Simulation summary

When tricarbonyl(trimethylenemethane)ruthenium adsorbed on a full inhibitor layer of methanesulfonic acid (bound by MeSO3H + NH2* → CH3SO3* + NH3; 3.4 per nm²), less one molecule per cell, on a-Si<sub>3</sub>N<sub>4</sub> with 4.3 NH<sub>2</sub>/nm² and 4.3 NH/nm² (1.16 nm² periodic slab model) is calculated with transition-state theory on ωB97M-V//r²SCAN+rVV10 (remark: not checked against measurements; one patch of a glass that a learned potential made; the slab has a lower form; with estimated vibrations), the Arrhenius activation energy for molecular desorption (250 °C) is 0.60 eV, the log10(k<sub>des</sub>/s⁻¹) for molecular desorption at 150 °C is 10.4, the log10(k<sub>des</sub>/s⁻¹) for molecular desorption at 250 °C is 11.8 and the log10(k<sub>des</sub>/s⁻¹) for molecular desorption at 350 °C is 12.7.
We ran r²SCAN+rVV10 on a loss peak (mostly the antisymmetric C-H stretch of CH3 bonded to Si) in the infrared difference spectrum (after less before, reacting groups only, field normal to the surface, 20 cm-1 line width) of the step Cl* + SiMe3* → SiMe3Cl (earlier: SiMe3Cl dissociates at its bond to Cl) on clean (0001) surface of ruthenium (slab model with a cell area of 1.0 nm²) (remark: not checked against measurements; the product may have lower forms) and found that its IR int. loss (normalized per cell, height-matched single line) is 3.5 km/mol.
When Pt(CH2)(CH3)2Cp adsorbed on Si-terminated PtSi(011) (axes b < a < c) is calculated with r²SCAN+rVV10//rev-vdW-DF2 (remark: the same calculation in rev-vdW-DF2 missed its lab check), the formation energy relative to Pt(s), CH<sub>4</sub>(g) and H<sub>2</sub>(g) is 7.36 eV.
When the aqueous cleavage of the B-O bond of [B(OH)F2-OSiH3]⁻ (a cluster model of borosilicate glass) by F⁻ (3 additional explicit water molecules, 1 M etchant, dissociative pathway) is calculated with LC-ωPBE-D3(BJ)/SMD//B3LYP-D4 (remark: this method missed its lab check; no saddle was found, so a constrained structure stands in for it; in ωB97M-V/SMD it lies below a neighboring minimum, so is no barrier from that side; continuum solvation is poor at so high a charge), the Gibbs energy of the first transition state relative to the separated reactants (B-O breaks, 25 °C) is 134.2 kJ/mol and the ΔG of TS2 vs. separated reactants (B–F formation, 25 °C) is 132.1 kJ/mol.